Calculated properties

crystal, space group, functional, computed band gap [eV]
Ba2TeI3, P-1, r²SCAN+rVV10, 2.0